Calculated properties

Calculations on Li2VNbO6 (R-3) (on the lattice of Li2TaNbO6) with GGA-PBEsol (remark: doubtful: a control may not isolate what it is meant to, or may not be quite as described; without LO-TO splitting) yield a highest zone-center phonon frequency of 818 cm⁻¹.
Calculations on Na4CaCS (P-6m2) with SevenNet-l3i5 (machine-learned potential) (remark: without LO-TO splitting) yield a highest zone-center phonon frequency of 310 cm⁻¹.
With MACE-MPA-0+D3(BJ) (machine-learned potential), we obtain for SnGeSi2O8 (P2/m) (remark: without LO-TO splitting) a highest zone-center phonon frequency of 875 cm⁻¹.
Calculations on ReSSe (R3m) with r2SCAN+rVV10 (remark: doubtful: it relaxed to a cell whose proportions differ from the given one's by over 8%; without LO-TO splitting) yield a highest zone-center phonon frequency of 375 cm⁻¹.
With GGA-PBE, we obtain for TlBr (F-43m) (on the lattice of TlCl) (remark: without LO-TO splitting) a highest zone-center phonon frequency of 91 cm⁻¹. Experiment gives unstrained TlBr (Pm-3m) a zone-centre TO phonon of 43 cm⁻¹ (infrared reflectivity oscillator fit).
Calculations on MgCd2PAs (P3m1) (+1.2% uniaxial strain parallel to [11-20]) with MACE-MPA-0 (machine-learned potential) (remark: without LO-TO splitting) yield a highest zone-center phonon frequency of 202 cm⁻¹.
Calculations on Li2NaBi (Fm-3m) with DFT-LDA (remark: without LO-TO splitting) yield a highest zone-center phonon frequency of 292 cm⁻¹.
Calculations on TiRuO4 (P-421m) with GGA-PBE (remark: without LO-TO splitting) yield a highest zone-center phonon frequency of 701 cm⁻¹.
With PET-OMAD-S (machine-learned potential), we obtain for MgCdZnO3 (P3m1) (+1.5% uniaxial strain parallel to [0001]) (remark: without LO-TO splitting) a highest zone-center phonon frequency of 576 cm⁻¹.
Calculations on CsCl-type RuSi (Pm-3m) with GGA-PBE (remark: without LO-TO splitting) yield a highest zone-center phonon frequency of 219 cm⁻¹.
With r²SCAN, we obtain for Ge3Si5 (Amm2) (+4.5% (001) biaxial strain, out-of-plane dimension fixed) (remark: without LO-TO splitting) a highest zone-center phonon frequency of 436 cm⁻¹.
With GGA-PBE, we obtain for Al4P3As (P-4m2) (+0.75% biaxial strain in the (001) plane) (remark: without LO-TO splitting) a highest zone-center phonon frequency of 445 cm⁻¹.